Relaxed structures from a DFT study of interstitial Mg at the threading mixed (a+c) dislocation in AlN (P63mc)

They can include metastable forms and reference structures, such as a clean host or a free molecule. Learned potentials proposed many of the starting structures, and made any amorphous part.

The defect in the dipole's cell (Al336MgN336), relaxed in r2SCAN:
673
Lattice="18.421 -18.8895 1.8583 18.7425 18.8895 -2.6399 0 0 9.9566" pbc="T T T"
N 13.612 11.745 -1.65
N 21.325 8.984 -1.515
N 22.912 11.657 -1.529
Al 27.482 7.242 -1.411
N 16.754 11.724 -1.42
N 19.86 11.694 -1.393
Al 25.941 9.861 -1.265
N 18.547 14.415 -1.177
N 21.6 14.376 -1.246
N 15.478 14.451 -1.179
Al 26.066 4.578 -1.056
Al 24.435 7.21 -1.082
Al 13.518 9.922 -1.11
Al 15.116 7.201 -0.981
Al 22.883 9.874 -0.988
Al 24.474 12.526 -1.004
Al 23.027 4.526 -0.853
Al 18.263 7.212 -0.872
Al 21.368 7.204 -0.906
Al 16.675 9.908 -0.904
Al 19.799 9.893 -0.868
N 20.424 17.102 -0.93
N 17.349 17.152 -0.887
Al 27.884 2.009 -0.771
Al 16.829 4.519 -0.795
Al 19.951 4.522 -0.774
Al 15.198 12.621 -0.834
Al 21.428 12.571 -0.793
Al 24.824 1.861 -0.704
Al 18.334 12.596 -0.741
Al 34.527 0.998 -0.586
Al 31.447 1.183 -0.59
Al 18.665 1.825 -0.59
Al 21.75 1.824 -0.626
Al 17.043 15.326 -0.486
Al 20.122 15.287 -0.523
N 31.826 4.629 -0.313
Al 18.937 18.011 -0.221
Al 9.445 0.463 -0.067
Al 33.397 3.686 -0.075
Mg 28.71 -3.481 -0.018
N 7.095 4.419 -0.008
Al 6.563 0.787 0.069
Al 3.512 0.875 0.087
N 30.739 -4.345 0.191
Al 13.174 -3.677 0.233
N 28.984 4.62 0.341
N 8.831 7.099 0.302
Al 5.433 3.544 0.399
N 10.378 4.277 0.487
N 27.437 7.248 0.465
N 10.398 9.903 0.452
Al 30.432 -6.183 0.608
N 8.73 -4.663 0.641
Al 8.623 3.443 0.609
N 25.901 9.884 0.619
Al 11.768 -6.369 0.71
Al 7.191 6.212 0.702
N 11.964 7.123 0.664
N 7.182 -7.273 0.799
Al 30.535 3.813 0.78
N 26.055 4.551 0.826
N 24.416 7.21 0.805
N 13.528 9.938 0.805
Al 29.012 6.395 0.883
N 15.129 7.196 0.931
N 22.857 9.89 0.903
N 24.421 12.565 0.882
Al 10.258 -9.017 0.978
Al 10.281 -3.864 1.007
N 32.698 -1.6 1.003
N 13.672 4.421 0.969
N 23.036 4.513 1.038
Al 10.36 6.133 1.049
N 18.27 7.212 1.031
N 21.365 7.204 0.989
Al 27.472 9.007 1.04
N 16.675 9.924 1.003
N 19.788 9.906 1.031
Al 32.319 -3.477 1.149
N 27.936 1.924 1.106
N 16.848 4.502 1.112
N 19.966 4.511 1.126
N 21.388 12.6 1.103
N 15.169 12.651 1.068
Al 8.752 -6.41 1.21
N 5.844 -4.574 1.184
N 24.851 1.829 1.196
Al 11.931 8.979 1.212
N 18.303 12.619 1.161
N 29.564 -0.617 1.289
N 34.501 1.036 1.319
N 31.409 1.355 1.281
N 12.494 1.622 1.329
N 15.594 1.772 1.31
N 18.685 1.809 1.311
N 21.77 1.81 1.274
Al 25.981 6.341 1.303
N 26.625 -0.839 1.416
Al 27.608 3.714 1.388
Al 13.552 6.267 1.429
Al 24.413 8.985 1.376
Al 13.512 11.783 1.411
N 20.051 15.326 1.373
N 16.949 15.358 1.405
N 7.805 -1.964 1.509
N 20.489 -0.898 1.503
N 23.562 -0.891 1.465
Al 12.151 3.452 1.542
Al 22.925 6.308 1.541
Al 15.08 9.026 1.489
N 4.748 -1.831 1.628
N 11.314 -1.327 1.632
N 14.338 -0.987 1.63
N 17.415 -0.91 1.554
Al 24.601 3.634 1.623
Al 16.712 6.32 1.608
Al 19.837 6.315 1.639
Al 18.229 9.014 1.608
Al 21.339 8.991 1.568
Al 22.923 11.653 1.56
N 22.32 -14.388 1.721
N 19.2 -14.34 1.741
Al 7.401 -3.745 1.743
N 19.209 -3.608 1.73
N 22.289 -3.61 1.688
N 25.398 -3.591 1.696
Al 34.297 -0.808 1.688
Al 15.312 3.592 1.718
Al 21.538 3.616 1.739
Al 16.707 11.724 1.66
Al 19.845 11.686 1.687
N 18.881 18.054 1.675
Al 31.326 -0.591 1.778
N 9.414 0.494 1.796
Al 26.443 0.984 1.84
Al 18.44 3.62 1.771
N 33.371 3.774 1.795
Al 21.571 14.358 1.837
Al 15.265 14.46 1.779
N 16.132 -14.284 1.898
N 20.92 -11.691 1.872
N 24.068 -11.743 1.928
N 19.413 -8.997 1.948
N 22.531 -9.027 1.918
N 17.825 -6.309 1.947
N 20.914 -6.319 1.85
N 24.035 -6.328 1.872
N 16.154 -3.629 1.852
Al 23.348 0.921 1.903
Al 29.539 1.249 1.893
Al 18.482 14.39 1.888
Al 18.863 -17.972 1.985
N 17.819 -11.653 1.972
N 25.674 -9.048 2.036
N 27.183 -6.319 2.015
Al 4.424 -3.64 2.008
N 6.568 0.825 1.958
Al 14.118 0.843 2.007
N 3.524 0.901 1.985
Al 17.181 0.905 1.981
Al 20.261 0.913 1.953
N 16.329 -8.987 2.124
N 13.145 -3.754 2.098
N 28.616 -3.543 2.106
Al 22.062 -1.796 2.141
Al 25.145 -1.771 2.112
Al 28.225 -1.674 2.089
Al 33.024 1.987 2.083
Al 20.39 17.077 2.143
Al 20.732 -15.294 2.231
N 14.751 -11.625 2.246
N 14.769 -6.342 2.178
Al 18.989 -1.797 2.187
Al 11.173 0.532 2.179
Al 17.312 17.121 2.179
Al 17.661 -15.255 2.316
Al 20.774 -4.507 2.346
Al 23.871 -4.501 2.336
Al 15.929 -1.819 2.273
Al 9.487 -1.471 2.338
Al 6.359 -1.01 2.295
N 5.453 3.577 2.307
Al 22.465 -12.618 2.427
N 13.261 -8.978 2.445
Al 17.717 -4.505 2.437
Al 26.989 -4.48 2.388
Al 12.892 -1.965 2.394
Al 3.268 -0.919 2.367
Al 19.365 -12.582 2.456
Al 20.969 -9.905 2.503
Al 24.088 -9.937 2.544
Al 19.387 -7.202 2.508
Al 22.482 -7.215 2.467
N 30.399 -6.204 2.496
N 8.637 3.447 2.5
Al 16.308 -12.546 2.645
Al 17.889 -9.884 2.613
Al 25.615 -7.215 2.559
N 11.715 -6.343 2.587
Al 14.708 -4.55 2.647
N 30.422 3.746 2.558
N 7.218 6.228 2.612
N 11.718 -11.606 2.662
Al 27.235 -9.948 2.742
Al 16.334 -7.206 2.683
Al 8.197 1.605 2.659
Al 5.119 1.749 2.673
Al 2.038 1.803 2.686
Al 28.773 -7.138 2.847
N 10.15 -3.658 2.778
Al 31.973 4.636 2.81
N 28.949 6.388 2.757
Al 14.831 -9.863 2.874
N 10.206 -8.998 2.858
Al 30.294 -4.321 2.95
N 27.423 8.99 2.922
Al 13.279 -12.507 3.029
Al 13.293 -7.211 3.008
N 10.416 6.134 2.972
N 8.694 -6.359 3.088
Al 11.705 -4.554 3.106
N 32.154 -3.482 3.059
Al 7.099 4.383 3.056
N 11.966 8.976 3.13
N 25.931 6.313 3.189
Al 11.787 -9.858 3.265
N 27.523 3.656 3.252
N 13.581 6.256 3.339
N 24.377 8.969 3.265
N 13.52 11.843 3.327
N 12.137 3.459 3.436
Al 29.053 4.649 3.414
N 22.887 6.288 3.435
Al 8.801 7.095 3.366
N 15.093 9.039 3.398
N 22.909 11.657 3.449
Al 10.266 -7.248 3.453
N 24.539 3.608 3.512
N 16.707 6.312 3.513
N 19.814 6.302 3.539
N 18.225 9.02 3.511
N 21.32 8.986 3.463
Al 10.358 9.919 3.525
N 7.295 -3.659 3.607
N 34.242 -0.782 3.572
N 31.318 -0.594 3.637
N 15.292 3.572 3.624
N 21.491 3.59 3.637
Al 10.418 4.309 3.572
Al 27.476 7.251 3.564
N 19.85 11.697 3.586
N 16.717 11.76 3.569
N 26.397 0.992 3.742
N 18.407 3.598 3.674
Al 11.944 7.143 3.724
Al 25.938 9.864 3.712
N 21.597 14.376 3.729
N 15.375 14.55 3.732
Al 8.847 -4.622 3.761
N 23.299 0.896 3.805
N 29.514 1.214 3.783
Al 13.49 9.972 3.848
N 18.537 14.414 3.787
N 18.865 -17.946 3.885
Al 7.228 -7.256 3.897
N 4.346 -3.593 3.898
N 28.097 -1.614 3.947
N 14.09 0.808 3.902
N 17.144 0.873 3.88
N 20.216 0.883 3.854
Al 26.059 4.577 3.917
Al 24.432 7.211 3.895
N 22.006 -1.825 4.041
N 25.077 -1.791 4.018
N 32.993 2.026 3.966
Al 13.648 4.466 4.029
Al 15.107 7.218 3.992
Al 22.881 9.874 3.989
Al 24.472 12.527 3.973
N 20.427 17.103 4.043
N 20.744 -15.27 4.133
N 18.94 -1.83 4.085
Al 32.647 -1.722 4.058
N 11.153 0.561 4.054
Al 23.023 4.528 4.124
Al 18.257 7.22 4.105
Al 21.365 7.206 4.072
Al 16.658 9.93 4.07
Al 19.795 9.896 4.109
Al 15.151 12.696 4.121
N 17.363 17.168 4.084
N 17.661 -15.229 4.21
N 20.717 -4.535 4.243
N 23.781 -4.535 4.237
N 15.884 -1.858 4.168
N 9.431 -1.372 4.239
N 6.298 -0.955 4.197
Al 27.911 1.995 4.202
Al 16.825 4.525 4.181
Al 19.947 4.525 4.204
Al 18.326 12.601 4.236
Al 21.425 12.571 4.184
N 22.474 -12.599 4.329
Al 5.852 -4.595 4.283
N 17.664 -4.536 4.329
N 26.78 -4.547 4.267
N 12.871 -2.02 4.272
N 3.207 -0.872 4.265
Al 31.362 1.181 4.334
Al 24.817 1.87 4.274
N 19.361 -12.566 4.351
N 20.958 -9.903 4.402
N 19.354 -7.216 4.404
N 22.458 -7.233 4.369
Al 29.577 -0.644 4.389
Al 34.484 0.966 4.373
Al 12.496 1.691 4.399
Al 15.577 1.804 4.385
Al 18.662 1.828 4.388
Al 21.744 1.828 4.353
Al 20.126 15.289 4.447
N 16.292 -12.521 4.531
N 17.865 -9.879 4.505
N 24.092 -9.939 4.451
N 25.599 -7.245 4.472
N 14.642 -4.587 4.529
Al 23.523 -0.868 4.545
Al 26.55 -0.754 4.497
N 8.145 1.669 4.55
Al 17.067 15.344 4.458
Al 17.377 -17.04 4.61
N 16.288 -7.218 4.571
Al 28.188 -3.445 4.603
Al 7.75 -2.038 4.608
Al 17.397 -0.885 4.633
Al 20.462 -0.88 4.583
N 1.989 1.845 4.585
N 5.076 1.796 4.572
N 27.261 -9.961 4.661
Al 4.714 -1.862 4.706
Al 11.287 -1.203 4.728
Al 14.325 -0.943 4.707
N 31.936 4.74 4.666
Al 19.242 -14.374 4.823
Al 22.342 -14.416 4.796
N 14.796 -9.858 4.758
N 28.779 -7.158 4.768
N 29.885 -4.346 4.757
Al 19.188 -3.591 4.811
Al 22.24 -3.595 4.767
Al 25.277 -3.572 4.792
Al 18.952 18.017 4.758
N 13.25 -12.486 4.903
N 13.234 -7.236 4.89
Al 20.904 -6.306 4.928
Al 24.005 -6.312 4.942
Al 16.153 -3.602 4.938
Al 9.442 0.463 4.913
Al 33.417 3.686 4.898
Al 16.207 -14.317 4.99
Al 24.064 -11.752 4.998
Al 20.938 -11.702 4.95
Al 19.428 -8.993 5.03
Al 22.526 -9.023 4.993
Al 17.833 -6.293 5.03
N 11.619 -4.633 4.972
Al 6.559 0.787 5.047
N 7.097 4.422 4.971
Al 17.864 -11.663 5.059
N 11.74 -9.873 5.145
Al 25.652 -9.04 5.105
Al 27.119 -6.263 5.103
Al 3.505 0.873 5.064
Al 16.365 -8.975 5.212
Al 13.173 -3.676 5.21
Al 14.825 -11.621 5.331
N 10.207 -7.277 5.331
Al 14.793 -6.317 5.272
N 28.945 4.715 5.273
N 8.836 7.11 5.284
Al 5.433 3.544 5.378
N 27.424 7.278 5.446
N 10.413 9.942 5.444
Al 13.311 -8.98 5.538
Al 30.277 -6.092 5.507
N 10.378 4.28 5.466
N 8.729 -4.663 5.62
Al 8.623 3.445 5.588
Al 30.553 4.066 5.601
N 11.966 7.13 5.642
N 25.896 9.894 5.597
Al 11.767 -6.368 5.687
Al 7.194 6.218 5.682
Al 11.785 -11.616 5.758
N 7.18 -7.271 5.777
N 26.044 4.572 5.798
N 24.41 7.218 5.782
N 13.543 9.941 5.765
N 13.672 4.422 5.946
Al 29.002 6.456 5.86
N 15.129 7.195 5.905
N 22.856 9.891 5.881
N 24.423 12.568 5.86
Al 10.255 -9.015 5.953
Al 10.28 -3.864 5.983
N 32.751 -1.513 5.988
N 23.033 4.519 6.016
Al 10.363 6.138 6.027
N 18.27 7.21 6.008
N 21.363 7.205 5.967
Al 27.467 9.029 6.021
N 16.678 9.922 5.977
N 19.79 9.903 6.008
N 15.207 12.701 6.044
N 29.764 -1.244 6.146
N 28.032 1.976 6.104
N 16.847 4.501 6.089
N 19.965 4.512 6.103
N 18.323 12.622 6.141
N 21.395 12.599 6.081
Al 8.751 -6.409 6.187
N 5.843 -4.573 6.161
Al 29.984 -3.207 6.25
N 24.862 1.856 6.172
Al 11.94 8.988 6.187
N 34.521 1.055 6.276
N 31.372 1.296 6.251
N 12.495 1.623 6.307
N 15.594 1.773 6.288
N 18.685 1.81 6.289
N 21.772 1.814 6.253
Al 27.611 3.771 6.338
Al 25.975 6.357 6.28
N 20.103 15.331 6.345
N 23.547 -0.878 6.441
N 26.575 -0.738 6.378
Al 13.553 6.268 6.407
Al 24.412 8.99 6.355
Al 13.573 11.747 6.393
N 17.101 15.376 6.361
N 17.324 -17.002 6.505
N 28.168 -3.357 6.55
Al 32.586 -3.256 6.52
N 7.805 -1.964 6.486
N 17.413 -0.909 6.533
N 20.484 -0.896 6.482
Al 12.152 3.453 6.521
Al 22.923 6.312 6.521
Al 15.089 9.017 6.466
Al 21.34 8.989 6.547
Al 22.928 11.652 6.539
N 4.749 -1.831 6.605
N 11.314 -1.326 6.61
N 14.337 -0.986 6.608
Al 24.599 3.651 6.603
Al 16.713 6.318 6.586
Al 19.837 6.314 6.617
Al 18.233 9.009 6.585
Al 16.733 11.71 6.629
N 22.32 -14.389 6.7
N 19.202 -14.344 6.719
Al 7.401 -3.744 6.72
N 19.202 -3.606 6.709
N 22.265 -3.607 6.668
N 25.322 -3.571 6.69
Al 34.347 -0.76 6.668
Al 15.312 3.592 6.696
Al 18.44 3.62 6.749
Al 21.537 3.618 6.718
Al 19.858 11.679 6.666
N 18.915 18.064 6.655
N 20.913 -6.317 6.83
N 16.153 -3.627 6.83
Al 31.307 -0.547 6.771
N 9.414 0.494 6.775
Al 26.48 1.056 6.821
N 33.365 3.746 6.771
Al 21.601 14.355 6.817
N 16.149 -14.282 6.876
N 20.922 -11.691 6.85
N 24.071 -11.74 6.907
N 19.417 -8.996 6.926
N 22.533 -9.026 6.897
N 17.827 -6.305 6.925
N 24.032 -6.322 6.851
N 6.569 0.826 6.936
Al 20.263 0.915 6.932
Al 23.358 0.933 6.879
Al 15.578 14.437 6.903
Al 18.572 14.388 6.878
Al 18.845 -17.979 6.96
N 17.828 -11.651 6.951
N 25.681 -9.037 7.015
N 27.193 -6.271 7.011
Al 4.424 -3.639 6.984
Al 28.114 -1.589 7.023
Al 14.118 0.844 6.985
N 3.525 0.902 6.962
Al 17.181 0.906 6.959
Al 33.035 1.955 7.031
N 16.34 -8.975 7.101
N 13.146 -3.752 7.076
Al 22.057 -1.791 7.122
Al 25.131 -1.741 7.093
Al 29.755 1.921 7.058
Al 20.415 17.078 7.125
Al 20.732 -15.296 7.209
N 14.782 -11.589 7.216
N 14.772 -6.337 7.156
Al 18.987 -1.796 7.166
Al 11.173 0.532 7.157
Al 17.363 17.131 7.167
Al 17.663 -15.265 7.291
Al 20.765 -4.506 7.328
Al 23.843 -4.496 7.33
Al 15.929 -1.817 7.252
Al 9.488 -1.473 7.317
Al 6.36 -1.009 7.273
Al 3.272 -0.918 7.343
N 5.454 3.579 7.285
Al 19.368 -12.584 7.434
Al 22.468 -12.617 7.406
N 13.269 -8.967 7.423
Al 22.484 -7.215 7.445
Al 17.714 -4.503 7.416
Al 26.957 -4.418 7.417
Al 12.892 -1.963 7.372
N 30.388 3.707 7.369
Al 20.972 -9.905 7.481
Al 24.094 -9.931 7.523
Al 19.388 -7.202 7.486
Al 25.628 -7.2 7.538
N 30.487 -6.103 7.504
N 8.638 3.448 7.479
Al 16.317 -12.542 7.62
N 11.733 -11.584 7.643
Al 17.893 -9.882 7.591
N 11.717 -6.339 7.565
Al 14.708 -4.547 7.625
Al 8.197 1.606 7.637
N 7.22 6.232 7.591
Al 27.246 -9.929 7.724
Al 16.338 -7.199 7.662
Al 2.042 1.805 7.664
Al 5.121 1.75 7.651
N 28.961 6.362 7.742
N 10.206 -8.989 7.835
Al 28.824 -7.074 7.84
N 10.152 -3.655 7.754
Al 31.965 4.577 7.781
Al 14.845 -9.842 7.853
N 10.418 6.134 7.95
N 27.428 8.984 7.903
Al 13.322 -12.434 8.014
Al 13.296 -7.203 7.986
Al 7.1 4.385 8.033
N 8.695 -6.355 8.066
Al 11.707 -4.55 8.083
N 11.981 8.969 8.104
Al 11.791 -9.838 8.24
N 27.538 3.672 8.216
N 25.933 6.312 8.166
N 24.379 8.968 8.243
Al 31.061 -4.384 8.325
N 32.647 -3.326 8.349
N 13.584 6.251 8.318
Al 8.805 7.099 8.342
Al 10.268 -7.241 8.431
N 12.138 3.458 8.414
Al 29.078 4.637 8.438
N 22.89 6.287 8.414
N 15.115 9.009 8.378
N 24.547 3.607 8.494
Al 10.417 4.308 8.549
N 16.714 6.302 8.491
N 19.819 6.297 8.517
N 18.237 9.007 8.487
Al 10.38 9.927 8.494
N 7.302 -3.658 8.584
N 34.322 -0.718 8.559
N 31.331 -0.563 8.643
N 15.293 3.569 8.603
N 21.496 3.587 8.616
Al 8.852 -4.619 8.738
N 26.41 0.99 8.719
N 18.41 3.594 8.653
Al 11.946 7.137 8.703
N 20.221 0.881 8.832
N 23.308 0.893 8.781
N 29.591 1.369 8.814
N 18.869 -17.941 8.861
Al 7.228 -7.25 8.876
N 4.364 -3.591 8.874
N 28.203 -1.557 8.87
N 14.092 0.807 8.881
N 17.147 0.871 8.858
N 33.029 2.028 8.921
N 22.027 -1.824 9.023
N 25.121 -1.783 8.994
N 11.155 0.56 9.032
Al 13.649 4.463 9.009
N 20.745 -15.267 9.111
N 15.887 -1.86 9.147
N 18.948 -1.831 9.065
Al 32.756 -1.594 9.09
N 17.661 -15.224 9.187
N 20.74 -4.531 9.226
N 23.846 -4.522 9.232
N 9.433 -1.372 9.218
N 6.305 -0.954 9.175
N 3.222 -0.869 9.243
N 19.36 -12.564 9.33
N 22.476 -12.596 9.308
N 22.47 -7.226 9.348
Al 5.862 -4.594 9.261
N 17.67 -4.537 9.309
N 26.99 -4.493 9.314
N 12.873 -2.021 9.25
N 20.961 -9.9 9.38
N 24.099 -9.932 9.429
N 19.358 -7.215 9.382
N 25.626 -7.231 9.447
Al 29.571 -0.514 9.36
Al 12.498 1.69 9.378
Al 15.579 1.802 9.363
N 16.284 -12.529 9.508
N 17.863 -9.881 9.483
N 14.643 -4.588 9.508
Al 23.554 -0.874 9.523
Al 26.624 -0.79 9.476
N 8.148 1.669 9.528
N 5.081 1.797 9.55
Al 17.388 -17.031 9.586
N 27.273 -9.948 9.639
N 16.287 -7.223 9.551
Al 7.754 -2.038 9.587
Al 17.402 -0.887 9.612
Al 20.475 -0.883 9.561
N 2 1.849 9.563
N 14.79 -9.874 9.741
Al 22.278 -3.595 9.745
Al 25.405 -3.572 9.749
Al 4.725 -1.861 9.685
Al 11.289 -1.204 9.707
Al 14.327 -0.944 9.685
Al 19.241 -14.372 9.802
Al 22.343 -14.414 9.774
N 28.856 -7.113 9.751
Al 19.2 -3.592 9.79
N 13.237 -12.528 9.894
Al 20.937 -11.7 9.929
N 13.234 -7.239 9.869
Al 20.911 -6.305 9.906
Al 24.026 -6.307 9.92
Al 16.156 -3.603 9.917
Al 16.198 -14.326 9.966
Al 17.858 -11.667 10.037
Al 24.066 -11.748 9.976
Al 19.428 -8.993 10.008
Al 22.53 -9.019 9.971
Al 17.834 -6.296 10.009
N 11.618 -4.633 9.95
N 11.74 -9.881 10.121
Al 25.66 -9.032 10.083
Al 27.162 -6.248 10.062
Al 16.361 -8.983 10.193
Al 14.816 -11.641 10.322
N 10.208 -7.28 10.31
Al 14.793 -6.32 10.252
Al 13.309 -8.984 10.519
Al 11.787 -11.621 10.744
N 17.35 -16.985 11.486
